Simulation summary

Ra2AcBiO6 [Fm-3m] by r2SCANh => magnetic moment 0.00 μB/atom
TiSeS2 [P2_1/m] by HSE06 hybrid DFT => cell volume per atom 21.2 Å³ per atom